With r2SCAN+rVV10, we obtain for an O vacancy near the interface of SiO<sub>2</sub> on the (0001) and (000-1) faces of 4H-SiC (5.2 Å into the amorphous SiO2 from interface 1, the Si face, (0001), of 4H-SiC against SiO2, total charge 0, reaction: Si-Si + NH3 → Si-NH2 + H-Si) (remark: one path at one site in one model; an end point may not be fully relaxed; more than one step, with one saddle converged; the path dips below its start; the reactants have a lower arrangement; not checked against measurements) a ΔE‡ (forward) of 0.72 eV.